Computed values

| Compound | Space group | System | Functional | Formation energy [eV per atom] | expt. |
|---|---|---|---|---|---|
| LaFeSnO5 (lanthanum iron tin oxide) | Pc | - | r²SCAN+U+rVV10 | -2.50 | - |
| Al3C6Mn4Mo2Ti3 | Cmcm | - | r²SCAN | -0.48 | - |
| GeNbO6Sc | P-1 | - | r²SCAN | -2.81 | - |
| PtWCl6 (platinum tungsten chloride) | R-3 | - | r²SCAN+rVV10 | -0.87 | - |
| GeSe5V2 | P21/m | - | r²SCAN+rVV10 | -0.74 | - |
| intermetallic MgFeAg2 | Pmma | - | r²SCAN | -0.04 | - |
| ordered Hf0.75Ti0.25C | Pm-3m | - | r²SCAN | -1.01 | - |
| LaCuSi (lanthanum copper silicide) | Pmma | treated as non-magnetic | r²SCAN | -0.53 | - |
| BeSn2N2 (beryllium tin nitride) | P1 | - | r²SCAN+rVV10 | -0.34 | - |
| CoSiTe4 | P2/c | - | r²SCAN+rVV10 | -0.08 | - |
| AuGeNbO5 | Pca21 | - | r²SCAN | -1.87 | - |
| CuZnGaS3 | C2221 | - | r²SCAN | -0.80 | - |
| MgO | Fm-3m | - | r²SCAN0 | -3.02 | formation enthalpy = -601.7 kJ/mol (periclase, 298 K, coarse crystals) |
| Co2In2Si3 | P-3m1 | - | r²SCAN | -0.25 | - |
| Co7Ge (cobalt germanide) | C2/m | - | r²SCAN | 0.01 | - |
| Sr2CoSe4 (strontium cobalt selenide) | P21/c | - | r²SCAN | -1.45 | - |
| Ca2Gd2O5 (calcium gadolinium oxide) | P-3 | - | r²SCAN | -3.41 | - |
| intermetallic Ti2Ni3Bi3 | P-31m | - | r²SCAN+rVV10 | -0.21 | - |
| CaAg2WS4 (calcium silver tungsten sulfide) | P-1 | - | r²SCAN | -0.94 | - |
| intermetallic Sc3NbFe6Al2 | P3m1 | - | r²SCAN | -0.24 | - |
| Cu2Cd2O5 | P2/c | - | r²SCAN | -0.96 | - |
| intermetallic Mg4Cu3Zn11 | P-1 | - | r²SCAN | -0.15 | - |
| ZrAg3Si (zirconium silver silicide) | P4/m | - | r²SCAN | -0.08 | - |
| SrNbVO6 (strontium niobium vanadium oxide) | P4/mmm | - | r²SCAN | -2.84 | - |
| Sc2Mn3Si (scandium manganese silicide) | P63/mmc | - | r²SCAN | -0.37 | - |
| intermetallic Fe3Al2 | I41/amd | - | r²SCAN | -0.18 | - |
| ZnHfF6 (zinc hafnium fluoride) | R-3 | treated as non-magnetic | r²SCAN | -3.51 | - |
| PtSi2 (platinum silicide) | Fm-3m | treated as non-magnetic | r²SCAN | -0.43 | - |
| Ca4Pd3RhF16 (calcium palladium rhodium fluoride) | P-1 | - | HSE | -2.73 | - |
| Ni4Sb3Te2 | R-3m | - | r²SCAN | -0.18 | - |
| FePd2 | Pnma | - | GGA-PBEsol | -0.06 | - |
| YSc2Ge (yttrium scandium germanide) | Cmcm | - | r²SCAN | -0.60 | - |